DFT results

According to r2SCAN+rVV10, the cubic RuSi(110)/cubic GaAs(110) interface has a W_sep of 1.85 J/m², a shortest distance across the interface of 2.34 Å and an interface dipole of 0.661 eV. At the r2SCAN+rVV10 level, a bilayer of NiI2 shows a work of separation W_sep of 0.227 J/m², an interlayer shear force constant per unit area of 9.90 GPa/nm and a spacing between the closest atomic planes of the two layers of 3.59 Å. According to r2SCAN+rVV10, the hexagonal AuSn(10-10)/fcc Pt(111) interface, fit 4 has a W_sep of 2.73 J/m², a shortest distance across the interface of 2.62 Å and a work function difference (AuSn minus Pt) of -1.48 eV. At the r2SCAN+rVV10 level, the rhombohedral CuAlO2(01-12)/anti-Ruddlesden-Popper Ca4P2O(001) interface shows a W_sep of 0.835 J/m², a shortest distance across the interface of 2.24 Å and an interface dipole of 0.643 eV. At the r2SCAN+rVV10 level, the rhombohedral MoB2(10-14)/antifluorite K2S(111) interface (remark: this method failed a lab check: work of separation) shows a W_sep of 0.603 J/m². At the r2SCAN+rVV10 level, the hexagonal LiO(10-12)/cubic Ge(100) interface, fit 2 shows a W_sep of 2.58 J/m², a shortest distance across the interface of 1.77 Å and an interface dipole of -0.959 eV. According to r2SCAN+rVV10, the tetragonal AgIn5Se8(001)/tetragonal InGaAs2(001) [zincblende (100)] interface has a W_sep of 0.817 J/m², a shortest distance across the interface of 2.51 Å and an interface dipole of -0.0513 eV. At the r2SCAN+rVV10 level, the rock-salt MgO(100)/hexagonal AgCoO2(10-10) interface shows a W_sep of 0.878 J/m², a shortest distance across the interface of 2.04 Å and an interface dipole of -0.974 eV. At the r2SCAN+rVV10 level, the face-centered cubic Ag(100)/PbFCl-type CaHBr(001) interface (remark: this method failed a lab check: work of separation) shows a W_sep of 0.350 J/m². At the r2SCAN+rVV10 level, Fm-3m PbS(100) on Fm-3m PbTe(100) shows a W_sep of 0.452 J/m², a shortest distance across the interface of 3.32 Å and an interface dipole of -0.211 eV. According to r2SCAN+rVV10, the L12 ScRh3(110)/α-Ga(001) interface has a W_sep of 4.42 J/m², a shortest distance across the interface of 2.41 Å and a work function difference (ScRh3 minus Ga) of 0.240 eV. At the r2SCAN+rVV10 level, the B2 HoRh(110)/cubic AlP(110) interface (remark: this method failed a lab check: work of separation) shows a W_sep of 2.04 J/m². According to r2SCAN+rVV10, the cubic CdSe(110)/tetragonal MgF2(110) interface has a W_sep of 0.292 J/m², a shortest distance across the interface of 2.43 Å and an interface dipole of -0.00162 eV. At the r2SCAN+rVV10 level, P63/mmc Zr(10-10) on I4/mmm Ba4As2O(001) (remark: this method failed a lab check: work of separation) shows a W_sep of 1.64 J/m². At the r2SCAN+rVV10 level, Au(111) bonded to Mo2N(100) (anti-anatase structure) shows a W_sep of 2.76 J/m², a work of adhesion (capped at twice the metal surface energy) of 2.45 J/m², a θc of 0 deg and an interfacial distance of 2.39 Å. According to r2SCAN+rVV10, the hexagonal LaZn5(0001)/α-Ta(110) interface has a W_sep of 3.80 J/m², a shortest distance across the interface of 2.60 Å and a work function difference (LaZn5 minus Ta) of -0.301 eV.